First-principles data

| Formula | Space group | System | Method | Remark | Energy of formation [eV] |
|---|---|---|---|---|---|
| tetragonal Ta$_{2}$W$_{2}$Ru | I4/mmm | neutral W vacancy, 25-site supercell, all Δμ = 0 relative to the elemental phases | rMS-RPBEl | doubtful: it includes the strain energy of another functional's geometry | 3.35 |
| tetragonal Sr$_{3}$Ni$_{4}$Sb$_{4}$ | I$\bar{4}$2m | neutral Ni antisite on the Sb site, 33-site supercell, all Δμ = 0 relative to the elemental phases | SOGGA | doubtful: it includes the strain energy of another functional's geometry | 2.36 |
| rhombohedral GeSi$_{11}$ | R3 | neutral Si vacancy (site 3 of 7), in the silicon-rich limit, using a cell of 48 atoms | DFT (PBEsol) | doubtful | 3.40 |
| trigonal Cd$_{2}$Hg$_{2}$SSe$_{3}$ | P3m1 | neutral Se vacancy (site 2 of 3), 32-site supercell, all Δμ = 0 relative to the elemental phases | r2SCAN+SOC | doubtful: it includes the strain energy of another functional's geometry | 1.97 |